First-principles data

- 4H-SiC(0001), with one OH on each top Si atom, N atom (in C6H18N3Ti; bonded to 2 C and Ti; one of 3 alike) of the adsorbed product of the step O-H* + Ti(NMe2)4 → O-Ti(NMe2)3* + HNMe2, coverage 1.02 per nm²: r²SCAN+rVV10 (remark: an idealized termination; the product may have lower forms) d_N-C 1.45 angstrom, d_N-Ti 1.92 angstrom, vertical distance above the highest heavy atom of the adsorbate-free surface 2.6 angstrom